First-principles data

According to optB88-vdW//rev-vdW-DF2, vanadium(IV) oxide(R) (remark: not checked against measurements; has imaginary modes; open d shells are described poorly without a U) has a formation energy of -2.61 eV/atom. Experimentally, it has a formation enthalpy of -713 kJ/mol, or -2.46 eV/atom (tetragonal).